Compound & Case & Method & Remark & ¹¹⁵In nuclear quadrupole coupling constant (C_Q) [MHz] & Quadrupolar asymmetry parameter ηQ \\
\hline
amorphous InGaZnO4 of low density (5.24 g/cm³) & In atom (neighbours O at 2.09, 2.11, 2.19, 2.23 and 2.36 Å; nearest metal Ga at 2.90 Å; 2.26 Å from the defect) at an O vacancy (charge +2; the missing O was bonded to 1 In, 1 Ga and 2 Zn; nearest metals In at 2.3 Å, Zn at 2.4 Å, Zn at 2.5 Å, Ga at 2.8 Å and Zn at 3.4 Å) & HSE06 on r²SCAN geometries & such values missed their lab check, which had only other elements; a learned potential made the glass & 302 & 0.43 \\